DFT results

1. thermal ALD of Ru on Ru(0001) from Ru(tmm)(CO)3, then CH3OH, doses: 10 Pa for 2 s then 100 Pa for 10 s, with 5 s purges, tmm: trimethylenemethane: a mean-field microkinetic model on optB88-vdW//rev-vdW-DF2 (worse than guessing on published processes) (remark: this model missed its lab check; the model has no sink for the precursor's carbon, so any that stays limits growth; unlimited, CVD-like growth from an endless supply of gas, with solid C favoured; the precursor alone deposits more if its residues can form a compound) net Ru deposition per ALD cycle at 400 °C 3.9 atoms/nm²